Relaxed structures from a DFT study of these cases:
- a Ga vacancy with added 3 H near the interface of amorphous Al2O3 on β-Ga2O3(-201)
- a Ga vacancy near the interface of amorphous Al2O3 on β-Ga2O3(-201)

They can include metastable forms and reference structures, such as a clean host or a free molecule. Learned potentials proposed many of the starting structures, and made any amorphous part.

A periodic cell (Al48Ga59O162, charge -1, net moment 2 μB), relaxed in r2SCAN:
269
Lattice="10.5862 0 0 0.3246 10.5813 0 0 0 25.3893" pbc="T T T"
Al 0.461 9.94 0.032
Ga 5.97 8.685 0.124
Ga 3.679 6.664 0.22
Ga 9.88 2.258 0.347
Ga 7.831 0.147 0.421
Ga 1.691 4.241 0.448
O 3.381 4.859 0.822
O 5.451 6.943 0.783
O 7.607 9.078 1.034
O 0.987 2.674 1.085
O 0.397 5.519 1.075
O 4.766 9.957 1.107
O 9.595 0.47 1.179
O 3.885 1.916 1.244
O 6.209 4.02 1.167
O 8.387 6.135 1.167
O 6.655 1.435 1.269
O 2.611 7.698 1.288
O 10.491 8.495 1.313
O 1.852 10.433 1.317
O 8.813 3.388 1.409
Ga 6.46 5.886 2.024
Ga 4.344 3.764 2.091
Ga 2.081 1.606 2.236
Ga 8.692 8.028 2.189
Ga 3.216 9.28 2.176
Ga 1.042 7.193 2.257
Ga 5.075 0.793 2.427
Ga 7.278 2.895 2.492
Ga 9.386 4.946 2.484
Ga 10.847 10.115 2.636
O 4.942 5.313 3.123
O 2.765 3.216 3.161
O 7.122 7.364 3.154
O 3.322 0.39 3.302
O 5.512 2.523 3.342
O 9.896 6.717 3.263
O 7.675 4.635 3.366
O 2.079 6.027 3.418
O 4.299 8.188 3.408
O 1.493 8.836 3.416
O 0.633 1.081 3.486
O 9.261 9.449 3.452
O 6.468 10.254 3.511
O 8.339 1.759 3.602
O 10.529 3.923 3.568
Ga 3.788 6.499 3.955
Ga 5.993 8.537 4.026
Ga 1.664 4.36 4.08
Ga 7.803 0.099 4.176
Ga 10.019 2.262 4.17
Ga 9.755 6.89 5.142
Ga 3.196 0.532 5.165
Ga 5.391 2.641 5.208
Ga 7.577 4.764 5.221
Ga 1.382 8.965 5.269
O 4.905 0.948 5.721
O 9.285 5.206 5.73
O 0.86 7.274 5.722
O 3.082 9.433 5.733
O 7.09 3.076 5.753
O 3.674 6.61 5.849
O 4.227 3.846 5.913
O 1.496 4.495 5.938
O 6.419 5.97 5.92
O 8.607 8.07 5.94
O 5.867 8.717 5.902
O 7.695 0.261 6.01
O 2.058 1.729 5.955
O 9.88 2.394 6.011
O 10.788 10.183 5.971
Ga 4.866 5.381 6.92
Ga 4.095 8.355 6.941
Ga 0.512 1.133 7.016
Ga 8.119 2.026 7.037
Ga 2.685 3.258 6.976
Ga 10.301 4.14 7.008
Ga 1.904 6.248 6.958
Ga 7.064 7.494 6.961
Ga 9.248 9.59 7.018
Ga 6.272 10.481 6.994
O 5.289 7.116 7.943
O 2.528 7.791 7.934
O 9.329 0.778 8.019
O 6.55 1.452 8.008
O 0.928 2.909 8.009
O 8.735 3.581 8.015
O 3.127 5.026 7.956
O 0.364 5.668 8.019
O 7.463 9.232 8.005
O 4.718 9.887 7.997
O 1.57 0.044 8.186
O 3.749 2.193 8.171
O 5.898 4.329 8.199
O 8.097 6.413 8.188
O 10.301 8.505 8.191
Ga 3.238 0.528 8.774
Ga 5.412 2.655 8.803
Ga 7.581 4.765 8.819
Ga 9.775 6.86 8.814
Ga 1.405 8.95 8.85
Ga 3.005 5.138 9.821
Ga 5.207 7.246 9.804
Ga 9.223 0.901 9.897
Ga 0.784 3.064 9.893
Ga 7.347 9.386 9.892
O 4.1 8.66 10.309
O 0.319 1.379 10.426
O 2.51 3.479 10.374
O 4.643 5.638 10.438
O 1.638 6.28 10.384
O 6.87 7.682 10.394
O 9.032 9.816 10.434
O 5.854 0.019 10.624
O 3.15 0.712 10.604
O 8.048 2.127 10.629
O 10.213 4.271 10.646
O 1.155 9.205 10.617
O 5.305 2.809 10.651
O 7.452 4.9 10.671
O 9.624 6.98 10.655
Ga 1.375 0.21 11.633
Ga 6.489 1.55 11.65
Ga 3.52 2.43 11.673
Ga 8.668 3.673 11.668
Ga 5.695 4.546 11.732
Ga 7.885 6.654 11.723
Ga 10.168 8.725 11.682
Ga 4.601 10.05 11.69
Ga 0.222 5.836 11.775
O 1.969 1.85 12.612
O 8.493 8.209 12.626
O 4.762 1.221 12.727
O 6.928 3.305 12.743
O 4.122 3.975 12.658
O 6.322 6.084 12.701
O 2.98 9.806 12.671
O 10.723 10.282 12.694
O 1.313 4.703 12.825
O 9.072 5.386 12.793
O 0.465 7.441 12.834
O 5.668 8.911 12.794
O 7.515 0.475 12.856
O 9.704 2.6 12.855
O 3.451 6.865 12.88
Ga 9.227 0.906 13.35
Ga 0.827 3.029 13.38
Ga 2.976 5.224 13.435
Ga 5.1 7.278 13.432
Ga 7.346 9.366 13.391
Al 2.804 9.719 14.391
Al 4.672 1.207 14.523
Al 6.884 3.376 14.535
Al 9.135 5.481 14.61
Al 0.546 7.618 14.582
O 6.298 1.762 15.025
O 4.466 10.147 14.96
O 8.533 3.862 15.109
O 0.183 5.947 15.148
O 2.159 8.225 15.129
O 1.31 0.218 15.167
O 9.088 0.986 15.198
O 0.739 2.904 15.217
O 5.663 4.527 15.205
O 7.263 9.496 15.244
O 2.869 5.04 15.254
O 8.018 6.675 15.322
O 5.338 7.382 15.296
O 3.529 2.302 15.361
O 9.993 8.744 15.412
Al 6.426 6.074 15.899
Al 1.864 1.702 15.998
Al 7.319 0.656 16.103
Al 4.057 3.901 16.08
Al 5.564 9.052 16.148
Al 9.65 2.712 16.215
Al 10.519 10.342 16.157
Al 1.358 5.151 16.437
Al 8.466 8.296 16.417
Al 2.346 8.304 16.922
O 5.658 0.118 17.082
O 0.115 1.358 17.129
O 7.984 2.221 17.114
O 10.483 4.156 17.194
O 8.726 10.185 17.232
O 1.522 6.781 17.349
O 6.752 8.078 17.332
O 3.95 9.037 17.262
O 2.649 4.174 17.429
O 6.919 5.25 17.385
O 2.612 1.03 17.55
O 1.044 9.431 17.465
O 5.093 3.512 17.662
O 9.313 7.192 17.706
Al 4.098 0.13 17.912
Al 6.968 3.405 18.087
Al 1.088 0.409 18.278
Al 8.195 5.954 18.349
Al 3.811 4.115 18.715
Al 0.335 7.438 18.673
Al 7.793 0.566 18.786
Al 10.209 4.113 18.918
O 8.455 4.269 18.987
Al 6.627 8.287 19.098
O 6.612 1.927 19.185
O 10.709 5.752 19.555
O 4.359 0.443 19.671
O 4.176 5.558 19.665
O 7.473 6.816 19.716
O 2.098 7.903 19.653
O 4.924 8.342 19.717
O 7.539 9.651 19.698
O 9.131 0.698 19.888
O 0.451 2.884 19.874
O 10.295 8.59 19.923
O 1.159 0.177 19.956
O 3.484 2.946 20.006
Al 3.61 7.175 20.109
Al 5.204 2.065 20.284
Al 1.934 3.074 20.821
Al 9.046 9.618 20.848
Al 4.405 9.712 20.797
Al 10.519 1.282 20.892
Al 1.224 9.106 20.851
O 5.809 3.72 20.988
Al 5.027 5.3 21.343
Al 0.327 5.83 21.299
Al 7.984 6.503 21.384
O 1.664 4.665 21.677
O 9.239 5.246 21.839
O 4.086 6.865 21.802
O 2.908 9.435 21.778
O 8.636 8.04 21.922
O 10.594 10.249 21.92
O 5.384 1.477 21.988
O 1.574 1.829 21.959
O 0.894 7.329 22.013
O 6.409 6.242 22.077
O 5.536 9.319 22.09
O 9.492 2.216 22.241
O 8.137 10.555 22.323
Al 6.153 0.072 22.748
Al 5.605 3.139 22.772
O 4.29 4.419 22.784
Al 5.481 7.643 22.825
Al 8.889 3.744 22.897
Al 9.26 0.648 23.211
Al 2.645 4.763 23.176
O 7.193 3.707 23.502
Al 3.101 9.412 23.563
Al 1.738 1.722 23.681
Al 0.972 7.372 23.742
Al 8.622 8.295 23.67
O 6.914 7.965 23.994
O 3.054 0.533 24.112
O 2.059 3.409 24.158
O 2.188 6.135 24.223
O 9.858 7.044 24.248
O 4.265 8.158 24.193
O 1.524 8.953 24.27
O 0.237 1.029 24.361
O 5.274 2.421 24.42
O 9.753 4.148 24.411
O 9.413 9.728 24.404
O 6.198 10.499 24.506
O 8.259 1.672 24.683
Al 4.491 0.973 25.154
Al 6.825 2.883 25.157
Al 9.581 5.657 25.302

A periodic cell (Al48Ga59O162, charge +2, net moment 3 μB), relaxed in HSE06:
269
Lattice="10.5862 0 0 0.3246 10.5813 0 0 0 25.3893" pbc="T T T"
Al 0.465 9.934 0.009
Ga 5.973 8.686 0.105
Ga 3.671 6.662 0.182
Ga 9.88 2.245 0.347
Ga 7.831 0.143 0.405
Ga 1.683 4.236 0.433
O 5.443 6.944 0.75
O 3.37 4.862 0.801
O 7.604 9.078 1.023
O 0.985 2.67 1.076
O 0.399 5.521 1.056
O 8.397 6.136 1.14
O 4.766 9.947 1.088
O 9.593 0.463 1.168
O 3.884 1.905 1.225
O 6.208 4.017 1.152
O 6.658 1.428 1.252
O 2.615 7.687 1.268
O 10.49 8.486 1.291
O 1.849 10.422 1.3
O 8.813 3.375 1.399
Ga 6.442 5.884 1.98
Ga 4.337 3.759 2.053
Ga 3.217 9.27 2.127
Ga 2.081 1.595 2.21
Ga 1.037 7.182 2.207
Ga 8.691 8.011 2.155
Ga 5.077 0.776 2.38
Ga 9.376 4.94 2.441
Ga 7.274 2.889 2.457
Ga 10.851 10.096 2.606
O 2.764 3.208 3.136
O 4.935 5.307 3.098
O 7.114 7.346 3.125
O 9.891 6.7 3.24
O 3.325 0.374 3.276
O 5.516 2.498 3.307
O 7.677 4.615 3.35
O 2.061 6.032 3.405
O 4.282 8.187 3.399
O 1.488 8.818 3.389
O 9.266 9.427 3.429
O 0.632 1.065 3.466
O 6.447 10.248 3.51
O 8.321 1.76 3.601
O 10.512 3.928 3.552
Ga 3.772 6.495 3.899
Ga 1.651 4.357 4.021
Ga 5.985 8.52 3.976
Ga 7.804 0.08 4.108
Ga 10.015 2.255 4.107
Ga 3.215 0.463 5.119
Ga 5.414 2.579 5.143
Ga 9.768 6.848 5.098
Ga 7.601 4.715 5.185
Ga 1.393 8.916 5.221
O 4.894 0.924 5.738
O 9.284 5.184 5.737
O 0.852 7.25 5.736
O 3.074 9.394 5.747
O 7.076 3.049 5.766
O 3.671 6.578 5.828
O 2.098 1.66 5.95
O 4.265 3.779 5.871
O 1.512 4.465 5.899
O 5.857 8.659 5.878
O 7.708 0.202 5.957
O 9.898 2.37 5.968
O 6.459 5.894 5.968
O 8.623 8.001 5.95
O 10.818 10.128 5.968
Ga 2.701 3.212 6.848
Ga 4.861 5.342 6.808
Ga 8.155 1.974 6.94
Ga 1.903 6.211 6.943
Ga 7.07 7.447 6.943
Ga 4.084 8.316 6.938
Ga 9.254 9.547 6.945
Ga 6.269 10.39 6.902
Ga 0.529 1.093 6.953
Ga 10.304 4.107 6.968
O 9.347 0.76 7.949
O 3.179 4.942 7.87
O 5.269 7.063 7.944
O 6.627 1.318 7.974
O 0.949 2.877 7.957
O 8.706 3.539 7.992
O 0.386 5.612 8.011
O 2.513 7.743 7.964
O 7.422 9.165 7.955
O 4.716 9.867 8.002
O 1.577 0.056 8.198
O 10.27 8.504 8.202
O 3.755 2.256 8.275
O 5.811 4.269 8.305
O 8.09 6.389 8.251
Ga 9.805 6.822 8.732
Ga 3.251 0.517 8.779
Ga 5.545 2.476 8.772
Ga 7.561 4.725 8.808
Ga 1.387 8.965 8.786
Ga 3.697 4.395 9.51
Ga 9.164 0.947 9.781
Ga 0.807 2.993 9.802
Ga 5.174 7.158 9.787
Ga 7.191 9.378 9.792
O 8.88 9.874 10.277
O 0.246 1.366 10.41
O 2.456 3.497 10.445
O 6.834 7.66 10.4
O 4.072 8.564 10.391
O 4.651 5.567 10.495
O 3.087 0.647 10.634
O 7.923 2.077 10.572
O 5.216 2.799 10.601
O 10.118 4.122 10.559
O 9.926 6.967 10.638
O 1.097 9.184 10.582
O 6.071 10.568 10.619
O 7.476 4.903 10.696
Ga 9.974 8.901 11.398
Ga 1.336 0.175 11.642
Ga 8.55 3.533 11.605
Ga 6.409 1.471 11.663
Ga 3.47 2.354 11.713
Ga 10.567 5.532 11.652
Ga 5.677 4.541 11.819
Ga 7.783 6.652 11.759
Ga 4.537 9.994 11.777
O 1.323 7.374 12.491
O 8.554 8.21 12.53
O 1.894 1.837 12.607
O 10.612 10.274 12.582
O 4.724 1.175 12.734
O 6.898 3.279 12.725
O 4.1 3.903 12.66
O 1.258 4.751 12.726
O 7.511 0.438 12.823
O 9.08 5.491 12.801
O 6.311 6.072 12.774
O 5.705 8.886 12.822
O 2.909 9.772 12.765
O 9.663 2.614 12.85
O 3.532 6.813 12.893
Ga 0.794 3.05 13.345
Ga 9.202 0.906 13.371
Ga 2.983 5.194 13.37
O 0.658 7.867 13.361
Ga 7.384 9.337 13.419
Ga 5.102 7.3 13.538
Al 4.666 1.168 14.549
Al 6.878 3.376 14.541
Al 2.751 9.69 14.53
Al 9.11 5.55 14.629
O 6.293 1.756 14.958
O 8.53 3.908 15.048
O 4.444 10.122 14.983
O 1.246 0.292 15.134
O 9.084 1.022 15.203
O 0.827 3.067 15.213
O 5.651 4.526 15.186
O 2.831 4.937 15.163
O 0.185 5.89 15.192
O 3.528 2.279 15.343
O 7.978 6.706 15.327
O 7.281 9.508 15.262
O 5.325 7.401 15.376
O 2.242 8.299 15.49
Al 0.667 7.522 15.717
O 9.978 8.751 15.658
Al 6.4 6.069 15.899
Al 1.867 1.715 15.988
Al 7.252 0.717 16.149
Al 4.057 3.88 16.052
Al 9.52 2.741 16.242
Al 1.269 4.678 16.187
Al 5.506 9.097 16.231
Al 10.509 10.426 16.242
Al 8.358 8.391 16.491
O 5.627 0.232 17.03
O 7.88 2.334 17.014
O 0.082 1.498 17.095
O 10.384 4.125 17.185
O 8.658 10.301 17.289
O 2.593 4.17 17.37
O 6.822 5.271 17.4
O 1.225 7.051 17.357
O 6.715 8.181 17.389
O 4.01 9.183 17.407
Al 2.374 8.49 17.471
O 1.044 9.69 17.533
O 2.595 1.161 17.568
O 5.029 3.518 17.642
O 9.153 7.189 17.737
Al 4.106 0.283 17.939
Al 6.896 3.419 18.084
Al 1.046 0.651 18.34
Al 8.073 5.935 18.391
Al 3.746 4.138 18.693
Al 10.666 7.385 18.713
Al 7.766 0.559 18.875
Al 10.15 4.114 18.921
O 8.395 4.267 18.972
O 6.599 1.94 19.166
Al 6.632 8.311 19.16
O 2.282 8.088 19.425
O 4.127 5.586 19.632
O 10.649 5.755 19.564
O 4.368 0.501 19.69
O 0.444 2.891 19.833
O 7.435 6.818 19.758
O 4.97 8.368 19.768
O 7.56 9.654 19.755
O 9.142 0.722 19.903
O 10.334 8.615 19.918
O 1.169 0.266 19.982
O 3.452 2.976 19.986
Al 3.652 7.22 20.109
Al 5.199 2.107 20.299
Al 1.914 3.086 20.818
Al 1.257 9.194 20.804
Al 4.415 9.751 20.796
Al 10.505 1.31 20.942
Al 9.064 9.63 20.9
O 5.79 3.747 20.962
Al 4.997 5.312 21.338
Al 0.297 5.818 21.318
Al 7.958 6.499 21.426
O 1.633 4.664 21.666
O 2.904 9.44 21.74
O 9.216 5.241 21.839
O 4.072 6.875 21.788
O 0.944 7.326 21.933
O 8.658 8.032 21.911
O 10.596 10.252 21.916
O 5.414 1.503 21.981
O 1.541 1.86 21.965
O 6.377 6.245 22.094
O 5.511 9.357 22.111
O 9.476 2.221 22.247
O 8.145 10.546 22.336
Al 6.158 0.091 22.756
Al 5.598 3.159 22.77
O 4.264 4.414 22.755
Al 5.471 7.664 22.821
Al 8.877 3.744 22.913
Al 9.253 0.661 23.232
Al 2.626 4.762 23.162
O 7.183 3.71 23.494
Al 3.109 9.422 23.537
Al 1.729 1.73 23.682
Al 0.992 7.389 23.677
Al 8.628 8.31 23.658
O 6.919 7.987 23.969
O 3.053 0.542 24.083
O 2.046 3.416 24.148
O 2.19 6.148 24.188
O 9.881 7.054 24.199
O 4.259 8.163 24.173
O 1.529 8.962 24.231
O 0.233 1.031 24.357
O 5.267 2.432 24.408
O 9.747 4.164 24.404
O 9.416 9.733 24.401
O 6.202 10.513 24.506
O 8.262 1.674 24.673
Al 4.487 0.982 25.125
Al 6.822 2.879 25.138
Al 9.598 5.681 25.27

A periodic cell (Al48Ga59O162, charge +2, net moment 1 μB), relaxed in HSE06:
269
Lattice="10.5862 0 0 0.3246 10.5813 0 0 0 25.3893" pbc="T T T"
Al 0.465 9.934 0.009
Ga 5.974 8.687 0.105
Ga 3.671 6.662 0.182
Ga 9.88 2.245 0.347
Ga 7.832 0.143 0.405
Ga 1.683 4.236 0.433
O 5.443 6.944 0.75
O 3.37 4.862 0.801
O 7.604 9.078 1.023
O 0.985 2.671 1.076
O 0.399 5.521 1.055
O 8.397 6.136 1.14
O 4.766 9.947 1.088
O 9.593 0.463 1.168
O 3.884 1.905 1.225
O 6.208 4.017 1.152
O 6.658 1.428 1.252
O 2.615 7.687 1.268
O 10.49 8.486 1.291
O 1.849 10.422 1.3
O 8.813 3.375 1.399
Ga 6.443 5.884 1.98
Ga 4.337 3.759 2.053
Ga 3.217 9.27 2.127
Ga 2.081 1.595 2.21
Ga 1.037 7.182 2.207
Ga 8.691 8.011 2.156
Ga 5.077 0.776 2.38
Ga 9.376 4.94 2.441
Ga 7.274 2.888 2.457
Ga 10.851 10.096 2.606
O 2.764 3.208 3.136
O 4.935 5.307 3.098
O 7.115 7.346 3.125
O 9.891 6.7 3.24
O 3.325 0.374 3.276
O 5.516 2.498 3.307
O 7.677 4.615 3.35
O 2.061 6.032 3.405
O 4.282 8.187 3.399
O 1.489 8.818 3.389
O 9.266 9.427 3.429
O 0.632 1.065 3.466
O 6.447 10.248 3.51
O 8.321 1.76 3.601
O 10.512 3.928 3.552
Ga 3.772 6.495 3.899
Ga 1.651 4.357 4.02
Ga 5.985 8.52 3.976
Ga 7.804 0.08 4.108
Ga 10.015 2.255 4.107
Ga 3.215 0.463 5.119
Ga 5.414 2.579 5.143
Ga 9.768 6.848 5.098
Ga 7.601 4.715 5.185
Ga 1.393 8.916 5.221
O 4.894 0.924 5.738
O 9.284 5.184 5.737
O 0.852 7.25 5.736
O 3.074 9.394 5.747
O 7.076 3.049 5.766
O 3.671 6.578 5.828
O 2.098 1.66 5.95
O 4.265 3.779 5.871
O 1.512 4.465 5.899
O 5.857 8.659 5.878
O 7.708 0.202 5.957
O 9.898 2.37 5.968
O 6.459 5.895 5.967
O 8.624 8.001 5.95
O 10.818 10.129 5.968
Ga 2.701 3.212 6.848
Ga 4.861 5.342 6.808
Ga 8.155 1.974 6.94
Ga 1.904 6.211 6.943
Ga 7.07 7.447 6.943
Ga 4.084 8.316 6.938
Ga 9.254 9.547 6.945
Ga 6.269 10.39 6.902
Ga 0.529 1.093 6.953
Ga 10.304 4.107 6.968
O 9.347 0.76 7.949
O 3.179 4.942 7.87
O 5.269 7.063 7.944
O 6.627 1.318 7.974
O 0.949 2.877 7.957
O 8.706 3.54 7.992
O 0.386 5.612 8.011
O 2.514 7.743 7.964
O 7.422 9.165 7.955
O 4.717 9.867 8.002
O 1.577 0.056 8.198
O 10.27 8.504 8.202
O 3.755 2.256 8.275
O 5.811 4.269 8.305
O 8.09 6.389 8.251
Ga 9.805 6.822 8.732
Ga 3.251 0.517 8.779
Ga 5.545 2.477 8.772
Ga 7.562 4.725 8.808
Ga 1.387 8.965 8.786
Ga 3.697 4.396 9.51
Ga 9.165 0.947 9.781
Ga 0.807 2.993 9.802
Ga 5.174 7.158 9.787
Ga 7.191 9.379 9.792
O 8.88 9.874 10.277
O 0.247 1.366 10.41
O 2.456 3.497 10.445
O 6.834 7.66 10.4
O 4.073 8.565 10.389
O 4.651 5.567 10.495
O 3.087 0.647 10.634
O 7.923 2.077 10.572
O 5.216 2.8 10.601
O 10.118 4.122 10.559
O 9.926 6.967 10.638
O 1.097 9.184 10.582
O 6.071 10.568 10.619
O 7.476 4.904 10.696
Ga 9.974 8.901 11.398
Ga 1.336 0.175 11.642
Ga 8.55 3.533 11.606
Ga 6.409 1.471 11.663
Ga 3.47 2.354 11.713
Ga 10.567 5.532 11.652
Ga 5.677 4.541 11.819
Ga 7.783 6.652 11.759
Ga 4.537 9.994 11.777
O 1.321 7.375 12.493
O 8.555 8.21 12.53
O 1.894 1.837 12.607
O 10.612 10.274 12.582
O 4.724 1.175 12.734
O 6.898 3.279 12.725
O 4.1 3.903 12.66
O 1.258 4.751 12.726
O 7.511 0.438 12.823
O 9.663 2.614 12.85
O 9.08 5.491 12.801
O 6.311 6.072 12.774
O 5.705 8.886 12.822
O 2.909 9.771 12.765
O 3.531 6.814 12.893
Ga 0.794 3.05 13.345
Ga 9.202 0.905 13.37
Ga 2.983 5.194 13.371
O 0.657 7.867 13.363
Ga 7.384 9.337 13.419
Ga 5.101 7.299 13.538
Al 4.666 1.167 14.549
Al 6.878 3.376 14.541
Al 2.751 9.689 14.53
Al 9.11 5.55 14.629
O 6.293 1.756 14.958
O 8.53 3.908 15.048
O 4.444 10.121 14.983
O 1.246 0.291 15.134
O 9.084 1.022 15.203
O 0.827 3.067 15.213
O 5.651 4.525 15.186
O 2.83 4.937 15.163
O 0.185 5.89 15.192
O 3.528 2.279 15.343
O 7.978 6.706 15.327
O 7.281 9.508 15.262
O 5.325 7.401 15.376
O 2.242 8.299 15.491
Al 0.667 7.522 15.718
O 9.978 8.751 15.658
Al 6.4 6.069 15.899
Al 1.867 1.715 15.988
Al 7.252 0.717 16.148
Al 4.057 3.88 16.052
Al 9.52 2.741 16.242
Al 1.269 4.678 16.187
Al 5.506 9.097 16.231
Al 10.509 10.426 16.242
Al 8.358 8.391 16.491
O 5.627 0.232 17.03
O 7.88 2.334 17.014
O 0.082 1.498 17.095
O 10.384 4.125 17.185
O 8.658 10.301 17.289
O 2.593 4.17 17.37
O 6.822 5.271 17.4
O 1.225 7.051 17.357
O 6.715 8.181 17.389
O 4.01 9.183 17.407
Al 2.374 8.49 17.471
O 1.044 9.69 17.533
O 2.595 1.161 17.568
O 5.029 3.517 17.642
O 9.153 7.189 17.737
Al 4.106 0.283 17.939
Al 6.896 3.419 18.083
Al 1.046 0.651 18.34
Al 8.073 5.935 18.391
Al 3.746 4.138 18.693
Al 10.665 7.385 18.713
Al 7.766 0.559 18.875
Al 10.15 4.114 18.921
O 8.395 4.267 18.972
O 6.599 1.94 19.166
Al 6.632 8.311 19.16
O 2.282 8.088 19.425
O 4.127 5.586 19.632
O 10.649 5.754 19.564
O 4.368 0.501 19.69
O 0.444 2.891 19.833
O 7.434 6.818 19.758
O 4.97 8.368 19.768
O 7.56 9.654 19.755
O 9.142 0.722 19.903
O 10.334 8.615 19.918
O 1.169 0.266 19.982
O 3.452 2.976 19.986
Al 3.652 7.22 20.109
Al 5.199 2.107 20.299
Al 1.914 3.086 20.818
Al 1.257 9.194 20.804
Al 4.415 9.751 20.796
Al 10.505 1.31 20.942
Al 9.064 9.63 20.9
O 5.79 3.747 20.962
Al 4.997 5.312 21.338
Al 0.297 5.818 21.318
Al 7.958 6.499 21.426
O 1.633 4.664 21.666
O 2.904 9.44 21.74
O 9.216 5.241 21.839
O 4.072 6.875 21.788
O 0.944 7.326 21.933
O 8.658 8.032 21.911
O 10.596 10.252 21.916
O 5.414 1.503 21.981
O 1.541 1.86 21.965
O 6.377 6.245 22.094
O 5.511 9.357 22.111
O 9.476 2.221 22.247
O 8.145 10.546 22.336
Al 6.158 0.091 22.756
Al 5.598 3.159 22.77
O 4.264 4.414 22.755
Al 5.471 7.664 22.821
Al 8.877 3.744 22.913
Al 9.253 0.661 23.232
Al 2.626 4.762 23.162
O 7.183 3.71 23.494
Al 3.109 9.422 23.537
Al 1.729 1.73 23.682
Al 0.992 7.389 23.677
Al 8.628 8.31 23.658
O 6.919 7.987 23.969
O 3.053 0.542 24.083
O 2.046 3.416 24.148
O 2.19 6.148 24.188
O 9.881 7.054 24.199
O 4.259 8.163 24.173
O 1.529 8.962 24.231
O 0.233 1.031 24.357
O 5.267 2.432 24.408
O 9.747 4.164 24.404
O 9.416 9.733 24.401
O 6.202 10.513 24.506
O 8.262 1.674 24.673
Al 4.487 0.982 25.125
Al 6.822 2.879 25.138
Al 9.598 5.681 25.27
